DFT results

| Formula | Symmetry | System | Functional | Result | measured |
|---|---|---|---|---|---|
| monoclinic Pb2MgZn3S6 | #6 | - | PBEsol | calculated band gap 1.48 eV | - |
| monoclinic Li2GaMnSe4 | #10 | ferromagnetic | r²SCAN | calculated band gap 0.00 eV | - |
| rhombohedral Pt2Cu2Al | #166 | - | PET-OMat-S (machine-learned potential) | lowest optical phonon at the zone centre (negative if imaginary) 50.96 cm⁻¹ | - |
| rhombohedral InF3 | #167 | biaxial ε∥ = -2%, (0001) plane | MS2 | calculated smallest direct gap 4.636 eV | unstrained InF3 (R-3c): band gap 8.2 eV |